Calculated properties

Σ85 (920)[001] symmetric tilt grain boundary in fcc Cu / r²SCAN (remark: this method missed its lab check) / grain boundary energy 0.98 J m-2 / excess volume per unit interface area 0.25 Å
the Σ43 (761)[-111] symmetric tilt grain boundary in fcc Al / GGA-PBEsol (remark: the same calculation in r2SCAN missed its lab check) / grain boundary energy 0.423 J m-2
twin boundary with (413) boundary plane in WSi₂ (C11b structure) / RPBE (remark: not checked against measurements) / grain boundary energy 2.024 J m-2
Σ25[001](710) STGB in BCC Mo / RPBE (remark: the same calculation in r2SCAN missed its lab check) / grain boundary energy 1.595 J m-2